Simulation summary

formula	space group	theory	density [g/cm³]	cohesive energy [eV/atom]
BrClZr	C2/m	r²SCAN+rVV10	4.79	4.66